Q: What does DFT (PBEsol) give for GaAl5(11-20) surface (P-6m2, hexagonal) (film thickness 7.1 Å)?
A: The mean distance to the nearest neighbour is 2.753 Å, the distance between the film's outermost nuclei is 6.069 Å and the shortest distance between two atoms is 2.731 Å.